Computed values

| crystal | case | method | ⁶⁹Ga quadrupole coupling constant [MHz] | Voronoi atomic spin population ρ [electrons] |
|---|---|---|---|---|
| wurtzite gallium mononitride | nitrogen vacancy next to the gallium vacancy, charge +2, spin 1, about Cs symmetry, nucleus: Ga with 4 N at 1.93 to 1.95 Å, 1.93 Å from the atom with the most spin, mean of 2 alike | PBEsol on HSE06 geometries | 11.1 | -0.003 |